Calculated properties

The reaction N-H* + Hf(NMe2)4 → N-Hf(NMe2)3* + HNMe2 (Hf(NMe2)4 = tetrakis(dimethylamido)hafnium) on aminated m-HfO2(001) with 3.8 bridging NH2/nm² and 3.8 bridging OH/nm² (surface cell area 1.06 nm²) was studied in ωB97M-V//r2SCAN+rVV10 (remark: r2SCAN+rVV10 missed its lab check on barriers; crowded by its periodic images; the slab has a lower form), where its barrier height measured from the adsorbed state equals 0.80 eV.